Computed values

- InGaZnO₄ (amorphous, low density, 5.53 g/cm³), In atom (bonded to 6 O at 2.14 to 2.33 Å), defect-free quenched configuration #8: DFT (r2SCAN) (remark: such values missed their lab check, which had only other elements; a learned potential made the glass) C_Q(¹¹⁵In) 116 MHz, quadrupole asymmetry parameter η 0.13